Computed values

Crystal	Symmetry	Functional	Formation energy [eV/atom]
monoclinic MgBa2Si2O7	-	r2SCAN	-3.22
monoclinic Ru2Ca4O9	P21/c	r2SCAN	-2.36